First-principles data

compound & space group & case & functional & remark & result \\
\hline
In$_{2}$Si$_{2}$O$_{7}$ (indium disilicate) & #11 & on the lattice of Y2Si2O7 & HSE06 & - & computed lowest direct band-gap energy E$_{dir}$ 3.859 eV \\
C$_{6}$H$_{5}$ClN$_{2}$O$_{2}$ & #7 & at 1.5 GPa & rVV10 & - & computed lowest direct band-gap energy E$_{dir}$ 1.475 eV \\
C12H12Br2Cl2AuN2 & P-1 & - & r²SCAN+D3(BJ) & - & density 2.678 g/cc; average nearest-neighbor distance ⟨d$_{NN}$⟩ 1.311 Å; length of lattice vector a 6.334 Å; lattice parameter b 7.163 Å; unit cell dimension c 9.605 Å; ⟨d⟩ from the Au site to its 2 NNs 2.117 Å \\
KCdCl$_{2}$Br & #123 & - & r2SCAN & - & arithmetic mean of the Voigt and Reuss shear moduli 14.16 GPa; Young's modulus E in the Hill approximation 37.26 GPa; elastic stiffness constant C$_{11}$ 64.58 GPa; elastic stiffness constant C$_{12}$ 20.49 GPa; elastic stiffness constant C$_{13}$ 18.64 GPa \\
Mg2Fe3Al & R-3m & - & PBEsol & - & frequency of the lowest Γ-point optical mode (negative values denote imaginary frequencies) 147.5 cm-1 \\
B2 AgCd & - & +2.25% biaxial strain in the (001) plane & PBEsol & doubtful & E$_{strained}$ − E$_{unstrained}$ 1.145 meV/atom \\
V$_{3}$S$_{4}$Se$_{2}$ & #156 & - & HSE06+D3(BJ) & doubtful & computed band-gap energy 0.2 eV \\
GeC (germanium carbide) & #156 & on the lattice of SiC & PBEsol & - & conduction-band effective mass 0.47 m0 \\
ScIn$_{3}$C$_{3}$ & #194 & - & r2SCAN & - & bulk modulus 125 GPa \\
Ba2Zr2N5 & P4/mmm & - & PBEsol & - & N(E) within ~0.2 eV of E$_{F}$ 0.663 states/eV per atom; arithmetic mean of the Voigt and Reuss shear moduli 38.69 GPa; Young's modulus E in the Hill approximation 103.9 GPa; elastic stiffness constant C$_{11}$ 181.9 GPa; elastic stiffness constant C$_{12}$ 97.19 GPa; elastic stiffness constant C$_{13}$ 77.93 GPa \\
Ti$_{2}$TaNbNi$_{2}$Al$_{10}$ & #139 & - & GAM & - & N(E) within ~0.4 eV of E$_{F}$ 0.750 states/eV per atom; spin polarization around the Fermi energy -0.39 %; largest local magnetic moment (spin contribution) 0.493 μ_B \\
VSn$_{2}$S$_{2}$Se$_{4}$ & #12 & on the lattice of TaSn2S2Se4 & r²SCAN+rVV10 & - & magnetization M 0.1 Bohr magnetons per atom \\
Zr$_{2}$AgAuCd$_{4}$ & #38 & - & r2SCAN & - & density 9.598 g/cc; average nearest-neighbor distance ⟨d$_{NN}$⟩ 2.897 Å; length of lattice vector a 4.584 Å; lattice parameter b 7.000 Å; unit cell dimension c 10.10 Å; ⟨d⟩ from the Cd site to its 11 NNs 3.029 Å \\
Co$_{2}$AlSn & #63 & - & r2SCAN & - & N(E) within ~0.4 eV of E$_{F}$ 0.299 states/eV per atom; spin polarization around the Fermi energy 21.49 %; largest local magnetic moment (spin contribution) 0.821 μ_B \\
Ir$_{3}$CuAl$_{3}$ & #160 & -3.6% biaxial strain in the (10-10) plane & vdW-DF-C09 & - & N(E) within ~0.2 eV of E$_{F}$ 0.591 states/eV per atom \\
Ag$_{2}$MgC$_{2}$O$_{6}$ & #148 & - & PBEsol & - & average volume per atom 11 Å^3/atom \\
GaAl$_{5}$As$_{4}$Sb$_{2}$ & #156 & - & revTPSS & - & formation energy -0.3 eV/atom \\
ordered Hf$_{0.2}$Ti$_{0.8}$N & #71 & +1% uniaxial strain along [010] & LDA & - & N(E) within ~0.2 eV of E$_{F}$ 0.412 states/eV per atom \\
PdPtNi$_{4}$B$_{2}$ & #38 & - & r²SCAN+rVV10 & - & N(E) within ~0.2 eV of E$_{F}$ 0.629 states/eV per atom \\
CuPd3Au2Sn8 & Pm & - & PET-OMat-S (machine-learned potential) & - & arithmetic mean of the Voigt and Reuss shear moduli 20.27 GPa; Young's modulus E in the Hill approximation 55.86 GPa; VRH Poisson's ratio 0.378; longitudinal acoustic velocity (polycrystalline average) 3.366 km/s; transverse wave speed c$_{T}$ in a polycrystalline solid 1.492 km/s; elastic Debye temperature θ$_{D}$ 177.6 K \\
AuCoO$_{2}$ & #194 & -0.75% uniaxial strain along [0001] & r²SCAN+rVV10 & - & average volume per atom 11 Å^3/atom \\
NiAu3In & I4mm & +2% biaxial strain in the (100) plane, other dimensions held & r2SCAN & - & N(E) within ~0.2 eV of E$_{F}$ 0.537 states/eV per atom; E$_{strained}$ − E$_{unstrained}$ 10.13 meV/atom; mean biaxial stress (tension positive) 4.585 GPa \\
FeCo3Si2 & C2/m & at 7.5 GPa & HSE12s & - & magnetization M 1.2 Bohr magnetons per atom \\
PdNiGe$_{2}$ & #11 & -2.4% uniaxial strain along [001] & rev-vdW-DF2 & - & N(E) within ~0.2 eV of E$_{F}$ 0.337 states/eV per atom; E$_{strained}$ − E$_{unstrained}$ 2.852 meV/atom; tension-positive uniaxial stress -2.215 GPa \\